Computed values

| crystal | space group | system | method | remark | result | experiment |
|---|---|---|---|---|---|---|
| AlCuF6 | R-3 | - | DFT (r2SCAN) | - | highest spin magnetic moment among all atomic sites 1.205 Bohr magnetons | - |
| HfGeSi₂O₈ | P3, No. 143 | +0.8% equibiaxial strain in (0001) | PET-OMAD-S (machine-learned potential) | - | atomic volume 19 Å³ per atom | - |
| GaAlCoY | Cmc2₁, No. 36 | - | WC | - | N(E) within ~0.2 eV of EF 0.773 states/eV per atom | - |
| Li₅PS | P4/mmm, No. 123 | - | MACE-MPA-0 (machine-learned potential) | - | atomic volume 14 Å³ per atom | - |
| Au₂SnH₈ | P1̄, No. 2 | -0.8% [100] uniaxial strain | rev-vdW-DF2 | - | atomic volume 11 Å³ per atom | - |
| CuAu-ordered InGaSb2 | P-4m2 | - | DFT (LDA) | - | atomic volume 30 Å³ per atom | - |
| Cs2LiFeC6N6 | Fm-3m | - | MS1 | - | N(E) within ~0.4 eV of EF 0.255 states/eV per atom; spin polarization around the Fermi energy -99.80 %; highest spin magnetic moment among all atomic sites 0.912 Bohr magnetons | - |
| C₃H₆N₆O₅ | P2₁/c, No. 14 | at 3 GPa | rVV10 | doubtful | hole eff. mass (directional harmonic avg.) 6.654 m_e | - |
| copper germanium sulfide (Cu₂GeS₃) | Cm, No. 8 | chemically ordered, Cm | DFT (LDA) | - | formation enthalpy -0.4 eV atom⁻¹ | Cu2GeS3 (Cc): formation enthalpy -0.3691 eV/atom (298 K, EMF) |
| Ca2CdO3 | P-3m1 | - | DFT (r2SCAN) | - | elastic stiffness c33 209.1 GPa; elastic stiffness c44 62.48 GPa; Poisson's ratio νH in the Hill approximation 0.277; longitudinal sound velocity vl (polycrystalline) 6.627 km s⁻¹; transverse elastic wave velocity in the polycrystal 3.683 km s⁻¹; θD from the mean sound velocity 511.5 K | - |
| Mg4La4N4SO3 | Cm | +3% biaxial strain in the (001) plane | hybrid DFT (HSE06) | - | calculated lowest direct band-gap energy E_dir 2.022 eV; strain energy 9.351 meV per atom; mean in-plane stress σ∥ (positive = tensile) 2.894 GPa | - |
| AlB2-type chromium diboride | - | - | DFT-PBEsol | - | cell parameter a 2.956 Å; lattice parameter c 2.932 Å; mass per unit volume 5.511 g/cc; ⟨dNN⟩ 1.888 Å | a = 2.969 Å (hexagonal), density 5.2 g/cm³ (ceramic, bulk density) |